{"compound": "BaMgZnBi₂", "space_group": "P3m1, no. 156", "method": "HSE06", "calculated energy band gap [eV]": 0.0}
{"compound": "Pb₃IF₅", "space_group": "Amm2, no. 38", "method": "optB86b-vdW", "ρ_calc [g/cm³]": 7.75}
{"compound": "Tl2SnF6", "space_group": "P-3m1", "method": "a fit to the RPA's screening (on r²SCAN's bands)", "range-separation parameter μ [Å⁻¹]": 1.30}
{"compound": "Cs₂Co₂O₅", "space_group": "P2₁, no. 4", "method": "r²SCAN+U", "maximum local magnetic moment [μB]": 2.80, "μ0M [T]": 0.00, "energy of the lowest non-ferromagnetic order relative to the ferromagnetic state [meV per magnetic atom]": -404.3}
{"compound": "GeTa₂Te₄", "space_group": "C2/c, no. 15", "method": "r²SCAN", "ρ_calc [g/cm³]": 8.01, "energy above the convex hull of competing phases [meV atom⁻¹]": -63, "cohesive energy of the solid [eV per atom]": 4.55, "N(EF) [per eV per atom]": 0.04}
{"compound": "Hg₅Al₂I₂Cl₆", "space_group": "P-1, no. 2", "method": "r²SCAN+D4", "net magnetization [μB per atom]": 0.0}
{"compound": "Cs2MnF4", "space_group": "I4/mmm", "method": "r²SCAN+rVV10", "net magnetization [μB per atom]": 0.0}
{"compound": "PbF₂ (plumbous fluoride)", "space_group": "P-62m, no. 189", "method": "PBE", "net magnetization [μB per atom]": 0.0}
{"compound": "Lu₃O₄I", "space_group": "Cmcm, no. 63", "method": "r²SCAN", "enthalpy of formation [eV per atom]": -3.5}
{"compound": "LiGdO₂", "space_group": "Cmc2₁, no. 36", "method": "a learned potential, on a structure that the potential relaxed and DFT didn't", "equilibrium volume V0 from ML force field relaxation only (no DFT relaxation) [Å³/atom]": 11.11, "energy of formation ΔEf from a machine-learned interatomic potential at the geometry optimized with that potential rather than DFT [eV per atom]": -3.123, "machine-learned force field energy above the hull of competing phases (MLFF-optimised geometry, not optimised by DFT) [meV atom⁻¹]": 42}
{"compound": "Tl₂FePdCl₆", "space_group": "I4/mmm, no. 139", "method": "r²SCAN+U+rVV10", "calculated energy band gap [eV]": 0.5}
{"compound": "CuGaGeS₄", "space_group": "I-4, no. 82", "method": "r²SCAN", "ρ_calc [g/cm³]": 3.87, "energy above the convex hull of competing phases [meV atom⁻¹]": -1, "cohesive energy of the solid [eV per atom]": 3.78, "expt.": "CuGaGeS4 (tetragonal): density 3.83 g/cm³ (directly measured density)"}
{"compound": "PtBr₂ (platinous bromide)", "space_group": "C2/m, no. 12", "method": "HSE06", "calculated minimum direct energy gap [eV]": 2.25}
{"compound": "Pd₂S₃Cl", "space_group": "C2/m, no. 12", "method": "HSE06", "calculated minimum direct energy gap [eV]": 1.27}
{"compound": "ordered Sr₀.₅Ca₀.₅Se₀.₅S₀.₅", "space_group": "P4/mmm, no. 123", "method": "vdW-DF-cx", "ρ_calc [g/cm³]": 3.77}
{"compound": "K₃P (tripotassium phosphide)", "space_group": "Fm-3m, no. 225", "method": "r²SCAN+rVV10", "calculated energy band gap [eV]": 1.5}
{"compound": "MgI₂O₈", "space_group": "P-1, no. 2", "method": "r²SCAN", "average volume per atom [Å³/atom]": 12}
{"compound": "LaPdBi", "space_group": "F-43m, no. 216", "method": "HSE06 with spin-orbit coupling", "HSE06 band gap including spin–orbit coupling [eV]": 0.24, "signed inversion gap at the HSE06 level (positive if normal, negative if inverted) [eV]": 0.76}
{"compound": "Fr₂KScBr₆", "space_group": "Fm-3m, no. 225", "method": "r²SCAN+rVV10", "enthalpy of formation [eV per atom]": -2.0}
{"compound": "wurtzstannite copper zinc silicon selenide", "method": "r²SCAN", "high-frequency dielectric constant ε∞ (r2SCAN)": 7.89}
{"compound": "Sr₂RuN₂", "space_group": "I4/mmm, no. 139", "method": "r²SCAN", "average volume per atom [Å³/atom]": 19}
{"compound": "CoPdH₂", "space_group": "R-3m, no. 166", "method": "r²SCAN", "enthalpy of formation [eV per atom]": 0.0}
{"compound": "GdScIr4", "space_group": "F-43m", "method": "PBEsol, Reuss's bound at 300 K", "PBEsol Reuss bulk modulus KR at 300 K [GPa]": 218}
{"compound": "V₂B₂C", "space_group": "R-3m, no. 166", "system": "compare: mixture", "method": "LDA against the same mixture", "LDA energy relative to the mixture of competing phases [meV atom⁻¹]": 69}
{"compound": "AgFeCl₆", "space_group": "P2₁/m, no. 11", "method": "r²SCAN+U+rVV10", "calculated minimum direct energy gap [eV]": 0.37}
{"compound": "La₂HfN₂Te₂", "space_group": "I4/mmm, no. 139", "method": "HSE06", "calculated minimum direct energy gap [eV]": 1.23}
{"compound": "Bi3O3(OH)S", "space_group": "Cmc21", "method": "HSE06", "calculated minimum direct energy gap [eV]": 2.37}
{"compound": "Pd₆In₂B", "space_group": "Fm-3m, no. 225", "method": "r²SCAN", "ρ_calc [g/cm³]": 10.71, "energy above the convex hull of competing phases [meV atom⁻¹]": -60, "cohesive energy of the solid [eV per atom]": 4.48, "N(EF) [per eV per atom]": 0.38}
{"compound": "MnV₃O₆", "space_group": "P1, no. 1", "system": "start: HSE06", "method": "G₀W₀@HSE06", "HSE06+G0W0 band gap [eV]": 1.81, "minimum direct quasiparticle gap within a single spin channel (G_0W_0, HSE06 starting point) [eV]": 1.89, "CBM exchange splitting (G0W0, HSE06 starting point) [eV]": 0.44, "valence band edge spin splitting (HSE06+G0W0) [eV]": 0.98}
{"compound": "YCo₄Ge₂", "space_group": "P4₂/mnm, no. 136", "method": "PBEsol", "average volume per atom [Å³/atom]": 13}
{"compound": "Rh₂MnAl", "space_group": "Fm-3m, no. 225", "method": "r²SCAN+rVV10", "ρ_calc [g/cm³]": 8.87, "energy above the convex hull of competing phases [meV atom⁻¹]": -12, "cohesive energy of the solid [eV per atom]": 5.55, "N(EF) [per eV per atom]": 0.47}
{"compound": "BeV₂O₆", "space_group": "I4/mmm, no. 139", "method": "PBEsol", "ρ_calc [g/cm³]": 1.68}